Calculated properties

* potassium tetrafluoroaluminate in No. 123, electron transport: HSE06+SOC Seebeck coefficient S at T = 600 K and doping concentration 1e+18 cm⁻³ -506 μV K⁻¹, Seebeck coefficient S at T = 600 K and doping concentration 1e+19 cm⁻³ -310 μV K⁻¹, Seebeck coefficient S at T = 600 K and doping concentration 1e+20 cm⁻³ -133 μV K⁻¹
* Zn2SiO5 in Imm2, holes: HSE06+SOC (remark: The holes are so heavy that they may hop rather than move in bands, which the calculation assumes) Seebeck coefficient S at T = 600 K and doping concentration 1e+18 cm⁻³ 792 μV K⁻¹, Seebeck coefficient S at T = 600 K and doping concentration 1e+19 cm⁻³ 594 μV K⁻¹, Seebeck coefficient S at T = 600 K and doping concentration 1e+20 cm⁻³ 395 μV K⁻¹, Seebeck coefficient S at T = 600 K and doping concentration 1e+21 cm⁻³ 190 μV K⁻¹
* CaSn2O4 in No. 74, electron transport: r²SCAN+SOC Seebeck coefficient S at T = 600 K and doping concentration 1e+18 cm⁻³ -592 μV K⁻¹, Seebeck coefficient S at T = 600 K and doping concentration 1e+19 cm⁻³ -397 μV K⁻¹, Seebeck coefficient S at T = 600 K and doping concentration 1e+20 cm⁻³ -226 μV K⁻¹, Seebeck coefficient S at T = 600 K and doping concentration 1e+21 cm⁻³ -86 μV K⁻¹
* BaHfSi3O9 in No. 188, electron transport: HSE06+SOC Seebeck coefficient S at T = 600 K and doping concentration 1e+18 cm⁻³ -534 μV K⁻¹, Seebeck coefficient S at T = 600 K and doping concentration 1e+19 cm⁻³ -338 μV K⁻¹, Seebeck coefficient S at T = 600 K and doping concentration 1e+20 cm⁻³ -167 μV K⁻¹, Seebeck coefficient S at T = 600 K and doping concentration 1e+21 cm⁻³ -94 μV K⁻¹
* anti-K2NiF4-type Sr4P2O, p-type carriers: HSE06+SOC Seebeck coefficient S at T = 600 K and doping concentration 1e+18 cm⁻³ 699 μV K⁻¹, Seebeck coefficient S at T = 600 K and doping concentration 1e+19 cm⁻³ 501 μV K⁻¹, Seebeck coefficient S at T = 600 K and doping concentration 1e+20 cm⁻³ 305 μV K⁻¹, Seebeck coefficient S at T = 600 K and doping concentration 1e+21 cm⁻³ 128 μV K⁻¹
* schiavinatoite (NbBO4), electron transport: HSE06+SOC Seebeck coefficient S at T = 600 K and doping concentration 1e+18 cm⁻³ -826 μV K⁻¹, Seebeck coefficient S at T = 600 K and doping concentration 1e+19 cm⁻³ -627 μV K⁻¹, Seebeck coefficient S at T = 600 K and doping concentration 1e+20 cm⁻³ -429 μV K⁻¹, Seebeck coefficient S at T = 600 K and doping concentration 1e+21 cm⁻³ -231 μV K⁻¹
* clinopyroxene CaZnGe2O6, p-type carriers: r²SCAN+SOC (remark: The holes are so heavy that they may hop rather than move in bands, which the calculation assumes) Seebeck coefficient S at T = 600 K and doping concentration 1e+18 cm⁻³ 824 μV K⁻¹, Seebeck coefficient S at T = 600 K and doping concentration 1e+19 cm⁻³ 626 μV K⁻¹, Seebeck coefficient S at T = 600 K and doping concentration 1e+20 cm⁻³ 428 μV K⁻¹, Seebeck coefficient S at T = 600 K and doping concentration 1e+21 cm⁻³ 233 μV K⁻¹
* CoAs2 in P21/c, electrons: HSE06+SOC Seebeck coefficient S at T = 600 K and doping concentration 1e+18 cm⁻³ 9 μV K⁻¹, Seebeck coefficient S at T = 600 K and doping concentration 1e+19 cm⁻³ -277 μV K⁻¹, Seebeck coefficient S at T = 600 K and doping concentration 1e+20 cm⁻³ -294 μV K⁻¹, Seebeck coefficient S at T = 600 K and doping concentration 1e+21 cm⁻³ -134 μV K⁻¹
* wurtzite copper(I) iodide in No. 186, p-type carriers: HSE06+SOC Seebeck coefficient S at T = 600 K and doping concentration 1e+18 cm⁻³ 582 μV K⁻¹, Seebeck coefficient S at T = 600 K and doping concentration 1e+19 cm⁻³ 386 μV K⁻¹, Seebeck coefficient S at T = 600 K and doping concentration 1e+20 cm⁻³ 204 μV K⁻¹, Seebeck coefficient S at T = 600 K and doping concentration 1e+21 cm⁻³ 69 μV K⁻¹
* RbScO2 in No. 166, p-type carriers: HSE06+SOC Seebeck coefficient S at T = 600 K and doping concentration 1e+18 cm⁻³ 839 μV K⁻¹, Seebeck coefficient S at T = 600 K and doping concentration 1e+19 cm⁻³ 641 μV K⁻¹, Seebeck coefficient S at T = 600 K and doping concentration 1e+20 cm⁻³ 443 μV K⁻¹, Seebeck coefficient S at T = 600 K and doping concentration 1e+21 cm⁻³ 247 μV K⁻¹
* ScSb3S6 in No. 11, electron transport: HSE06+SOC Seebeck coefficient S at T = 600 K and doping concentration 1e+18 cm⁻³ -564 μV K⁻¹, Seebeck coefficient S at T = 600 K and doping concentration 1e+19 cm⁻³ -366 μV K⁻¹, Seebeck coefficient S at T = 600 K and doping concentration 1e+20 cm⁻³ -173 μV K⁻¹, Seebeck coefficient S at T = 600 K and doping concentration 1e+21 cm⁻³ -42 μV K⁻¹
* BaAl2Si2 in No. 62, electron transport: HSE06+SOC Seebeck coefficient S at T = 600 K and doping concentration 1e+18 cm⁻³ -5 μV K⁻¹, Seebeck coefficient S at T = 600 K and doping concentration 1e+19 cm⁻³ -8 μV K⁻¹, Seebeck coefficient S at T = 600 K and doping concentration 1e+20 cm⁻³ -40 μV K⁻¹, Seebeck coefficient S at T = 600 K and doping concentration 1e+21 cm⁻³ -30 μV K⁻¹
* Sb3AsTe6 in No. 11, p-type carriers: HSE06+SOC Seebeck coefficient S at T = 600 K and doping concentration 1e+18 cm⁻³ -162 μV K⁻¹, Seebeck coefficient S at T = 600 K and doping concentration 1e+19 cm⁻³ 98 μV K⁻¹, Seebeck coefficient S at T = 600 K and doping concentration 1e+20 cm⁻³ 230 μV K⁻¹, Seebeck coefficient S at T = 600 K and doping concentration 1e+21 cm⁻³ 70 μV K⁻¹
* Cs3AuGe4 in No. 59, p-type carriers: HSE06+SOC Seebeck coefficient S at T = 600 K and doping concentration 1e+18 cm⁻³ 688 μV K⁻¹, Seebeck coefficient S at T = 600 K and doping concentration 1e+19 cm⁻³ 490 μV K⁻¹, Seebeck coefficient S at T = 600 K and doping concentration 1e+20 cm⁻³ 294 μV K⁻¹, Seebeck coefficient S at T = 600 K and doping concentration 1e+21 cm⁻³ 121 μV K⁻¹
* rubidium diuranate in No. 14, electron transport: r²SCAN+SOC Seebeck coefficient S at T = 600 K and doping concentration 1e+18 cm⁻³ -673 μV K⁻¹, Seebeck coefficient S at T = 600 K and doping concentration 1e+19 cm⁻³ -474 μV K⁻¹, Seebeck coefficient S at T = 600 K and doping concentration 1e+20 cm⁻³ -276 μV K⁻¹, Seebeck coefficient S at T = 600 K and doping concentration 1e+21 cm⁻³ -88 μV K⁻¹
* Sr2CaV2O8 in No. 166, electron transport: HSE06+SOC Seebeck coefficient S at T = 600 K and doping concentration 1e+18 cm⁻³ -752 μV K⁻¹, Seebeck coefficient S at T = 600 K and doping concentration 1e+19 cm⁻³ -554 μV K⁻¹, Seebeck coefficient S at T = 600 K and doping concentration 1e+20 cm⁻³ -356 μV K⁻¹, Seebeck coefficient S at T = 600 K and doping concentration 1e+21 cm⁻³ -163 μV K⁻¹
* YAgW2O8 in No. 12, p-type carriers: r²SCAN+SOC Seebeck coefficient S at T = 600 K and doping concentration 1e+18 cm⁻³ 746 μV K⁻¹, Seebeck coefficient S at T = 600 K and doping concentration 1e+19 cm⁻³ 548 μV K⁻¹, Seebeck coefficient S at T = 600 K and doping concentration 1e+20 cm⁻³ 349 μV K⁻¹, Seebeck coefficient S at T = 600 K and doping concentration 1e+21 cm⁻³ 150 μV K⁻¹
* GeSeS in Pmm2, holes: HSE06+SOC Seebeck coefficient S at T = 600 K and doping concentration 1e+18 cm⁻³ 653 μV K⁻¹, Seebeck coefficient S at T = 600 K and doping concentration 1e+19 cm⁻³ 455 μV K⁻¹, Seebeck coefficient S at T = 600 K and doping concentration 1e+20 cm⁻³ 257 μV K⁻¹, Seebeck coefficient S at T = 600 K and doping concentration 1e+21 cm⁻³ 78 μV K⁻¹
* Pb3Zr2TiO9 in No. 8, p-type carriers: r²SCAN+SOC Seebeck coefficient S at T = 600 K and doping concentration 1e+18 cm⁻³ 612 μV K⁻¹, Seebeck coefficient S at T = 600 K and doping concentration 1e+19 cm⁻³ 414 μV K⁻¹, Seebeck coefficient S at T = 600 K and doping concentration 1e+20 cm⁻³ 222 μV K⁻¹, Seebeck coefficient S at T = 600 K and doping concentration 1e+21 cm⁻³ 91 μV K⁻¹
* ordered In0.5Al0.5Sb in No. 160, electron transport: r²SCAN+SOC (remark: The undoped crystal's own electrons and holes change the coefficient by 10 μV/K or more up to 10¹⁸ per cm³ at 900 K, and the second set's often at heavier doping and lower temperature too. Those values hang on the gap, and on giving electrons and holes the same relaxation time. r2SCAN usually makes a gap too narrow. HSE06 gives these bands a gap of 0.91 eV) Seebeck coefficient S at T = 600 K and doping concentration 1e+18 cm⁻³ -508 μV K⁻¹, Seebeck coefficient S at T = 600 K and doping concentration 1e+19 cm⁻³ -317 μV K⁻¹, Seebeck coefficient S at T = 600 K and doping concentration 1e+20 cm⁻³ -156 μV K⁻¹, Seebeck coefficient S at T = 600 K and doping concentration 1e+21 cm⁻³ -68 μV K⁻¹
* BaTaSbO6 in No. 163, electron transport: r²SCAN+SOC Seebeck coefficient S at T = 600 K and doping concentration 1e+18 cm⁻³ -627 μV K⁻¹, Seebeck coefficient S at T = 600 K and doping concentration 1e+19 cm⁻³ -429 μV K⁻¹, Seebeck coefficient S at T = 600 K and doping concentration 1e+20 cm⁻³ -232 μV K⁻¹, Seebeck coefficient S at T = 600 K and doping concentration 1e+21 cm⁻³ -56 μV K⁻¹
* Ba6OSe3S2 in No. 12, electron transport: r²SCAN+SOC Seebeck coefficient S at T = 600 K and doping concentration 1e+18 cm⁻³ -586 μV K⁻¹, Seebeck coefficient S at T = 600 K and doping concentration 1e+19 cm⁻³ -390 μV K⁻¹, Seebeck coefficient S at T = 600 K and doping concentration 1e+20 cm⁻³ -205 μV K⁻¹, Seebeck coefficient S at T = 600 K and doping concentration 1e+21 cm⁻³ -63 μV K⁻¹
* Li5NbO5 in No. 12, p-type carriers: r²SCAN+SOC Seebeck coefficient S at T = 600 K and doping concentration 1e+18 cm⁻³ 811 μV K⁻¹, Seebeck coefficient S at T = 600 K and doping concentration 1e+19 cm⁻³ 612 μV K⁻¹, Seebeck coefficient S at T = 600 K and doping concentration 1e+20 cm⁻³ 415 μV K⁻¹, Seebeck coefficient S at T = 600 K and doping concentration 1e+21 cm⁻³ 221 μV K⁻¹
* defect chalcopyrite HgGa2Se4 in I-4, electrons: r²SCAN+SOC Seebeck coefficient S at T = 600 K and doping concentration 1e+18 cm⁻³ -343 μV K⁻¹, Seebeck coefficient S at T = 600 K and doping concentration 1e+19 cm⁻³ -162 μV K⁻¹, Seebeck coefficient S at T = 600 K and doping concentration 1e+20 cm⁻³ -58 μV K⁻¹